DFT results

compound & space group & case & theory & result \\
\hline
orthorhombic GaAl$_2$BAs$_4$ & No. 25 & neutral arsenic on the aluminum site, 64-atom host supercell & r2SCAN meta-GGA & total spin magnetic moment of the cell 0.000 Bohr magnetons; maximum local spin moment 0.000 Bohr magnetons \\
tetragonal WPd$_3$Cu$_2$(110) surface & No. 123 & film thickness 5.9 Å & MACE-MPA-0 (machine-learned potential) & surface formation energy 1.80 J m⁻² \\
Cu$_2$ZrS$_3$ & - & neutral copper on the sulfur site (next to 3 Cu and 1 Zr) in a sheet, 36-atom host supercell & HISS & calculated widest DOS gap near the Fermi level E$_F$ 1.427 eV; calculated energy gap between occupied and unoccupied states 0.736 eV; total spin magnetic moment of the cell 1 Bohr magnetons; maximum local spin moment 0.415 Bohr magnetons \\
orthorhombic LaAuS$_2$ & No. 57 & phosphorus dopant on a sulfur site (5-fold site), sublattice concentration 1/16 & r2SCAN0 & calculated energy gap between occupied and unoccupied states 1.464 eV; total spin magnetic moment of the cell 1 Bohr magnetons; maximum local spin moment 0.301 Bohr magnetons \\